Simulation summary

rutile magnesium fluoride, input structure in space group 58, Pnnm | PBEsol | energy relative to the rutile phase 0.00 meV per atom